Simulation summary

hexagonal La2O3 (space group P-3m1), N on O's site next to Si on La's site, charge -1, spin 1/2, on the O site with 4 La at a mean 2.39 Å, about C1 symmetry, nucleus: La with 7 O at 2.33 to 2.85 Å, 3.76 Å from the atom with the most spin | HSE06 hybrid DFT (remark: this charge is never the stable one; the cell is far too small for this state; the isotropic part lacks core polarization) | principal ¹³⁹La hyperfine value (smallest in size) 50.3 MHz | principal ¹³⁹La hyperfine value (middle in size) 55.6 MHz | principal ¹³⁹La hyperfine value (largest in size) 69.2 MHz